At the LAK level, Be8ZrTa3 [Fmmm, no. 69] shows an average DOS within approximately ±0.4 eV of the Fermi level of 0.329 states/eV per atom.

At the DFT (r2SCAN) level, Zr6N6TeS2 [P-31m, no. 162] shows a bulk elastic modulus of 157 GPa.